compound, system, method, remark, result
the gas-phase reaction TaF4(OiPr) → TaF3(OiPr) + F, -, r2SCAN-D4//PBE0-D3(BJ), -, bond dissociation enthalpy at 298 K 588.7 kJ/mol
gas-phase reaction ScPh3 → ScPh2 + Ph, -, ωB97M(2)//PBE0-D3(BJ), not checked against measurements, bond dissociation enthalpy at 298 K 352.4 kJ/mol
gas-phase reaction GeMe3(Me-amd) → GeMe2(Me-amd) + Me, "Me-amd: N,N'-dimethylacetamidinato", ωB97M(2)//PBE0-D3(BJ), -, bond dissociation enthalpy at 298 K 340.8 kJ/mol
gas-phase reaction Ta(SiMe3)F4 → TaF4 + SiMe3, -, ωB97M(2)//PBE0-D3(BJ), not checked against measurements, bond dissociation enthalpy at 298 K 247.9 kJ/mol
gas-phase reaction AlCl2(dmae) → AlCl2 + dmae, dmae: 2-dimethylaminoethoxo, ωB97M-V//PBE0-D3(BJ), not checked against measurements, bond dissociation enthalpy at 298 K 603.3 kJ/mol; Gibbs energy of reaction at 298 K and 1 bar 540 kJ/mol; Gibbs energy of reaction at 500 K and 1 bar 496 kJ/mol; Gibbs energy of reaction at 700 K and 1 bar 453 kJ/mol
the gas-phase reaction Rh(thd)(C2H4)2 → Rh(thd)(C2H4) + C2H4, "thd: 2,2,6,6-tetramethyl-3,5-heptanedionato", ωB97M-V//PBE0-D3(BJ), not checked against measurements, bond dissociation enthalpy at 298 K 164.4 kJ/mol; Gibbs energy of reaction at 298 K and 1 bar 110 kJ/mol; Gibbs energy of reaction at 500 K and 1 bar 73 kJ/mol; Gibbs energy of reaction at 700 K and 1 bar 37 kJ/mol
gas-phase reaction Co(tBu-dad)2 → Co(tBu-dad) + tBu-dad, "tBu-dad: 1,4-di-tert-butyl-1,4-diazabutadiene", PBE0-D3(BJ), not checked against measurements; a ground state's spin is unsure, bond dissociation enthalpy at 298 K 339.2 kJ/mol; reaction entropy at 298 K and 1 bar 220 J/(mol K)
the gas-phase reaction NbCl4(NiPr2) → NbCl4 + NiPr2, -, ωB97M-V//PBE0-D3(BJ), "not checked against measurements; unsure, as CCSD(T) disagrees", bond dissociation enthalpy at 298 K 235.4 kJ/mol; Gibbs energy of reaction at 298 K and 1 bar 174 kJ/mol; Gibbs energy of reaction at 500 K and 1 bar 131 kJ/mol; Gibbs energy of reaction at 700 K and 1 bar 90 kJ/mol
gas-phase reaction NBr → N + Br, -, r2SCAN-D4//PBE0-D3(BJ), not checked against measurements, bond dissociation enthalpy at 298 K 235.5 kJ/mol
the gas-phase reaction TiCl3(acac) → TiCl2(acac) + Cl, acac: acetylacetonato, ωB97M-V//PBE0-D3(BJ), -, bond dissociation enthalpy at 298 K 278.7 kJ/mol; Gibbs energy of reaction at 298 K and 1 bar 239 kJ/mol; Gibbs energy of reaction at 500 K and 1 bar 211 kJ/mol; Gibbs energy of reaction at 700 K and 1 bar 184 kJ/mol
gas-phase reaction CF2Cl2 → CFCl2 + F, -, r2SCAN-D4//PBE0-D3(BJ), -, bond dissociation enthalpy at 298 K 462.3 kJ/mol
gas-phase reaction CdMe2 → CdMe + Me, -, ωB97M-V//PBE0-D3(BJ), "this method missed its lab check; may be wrong, to judge by measurements", bond dissociation enthalpy at 298 K 270.3 kJ/mol; Gibbs energy of reaction at 298 K and 1 bar 225 kJ/mol; Gibbs energy of reaction at 500 K and 1 bar 192 kJ/mol; Gibbs energy of reaction at 700 K and 1 bar 160 kJ/mol
gas-phase reaction PMe2(OEt) → PMe2 + OEt, -, PBE0-D3(BJ), not checked against measurements, bond dissociation enthalpy at 298 K 329.6 kJ/mol; reaction entropy at 298 K and 1 bar 189 J/(mol K)
gas-phase reaction RhI → Rh + I, -, ωB97M(2)//PBE0-D3(BJ), not checked against measurements; spin-orbit coupling is treated only roughly; a ground state's spin is unsure, bond dissociation enthalpy at 298 K 285.4 kJ/mol
gas-phase reaction TiCl3(acac) → TiCl3 + acac, acac: acetylacetonato, PBE0-D3(BJ), not checked against measurements, bond dissociation enthalpy at 298 K 360.4 kJ/mol; reaction entropy at 298 K and 1 bar 209 J/(mol K)
the gas-phase reaction Nb(O)H3 → Nb(O)H2 + H, -, r2SCAN-D4//PBE0-D3(BJ), not checked against measurements, bond dissociation enthalpy at 298 K 284.5 kJ/mol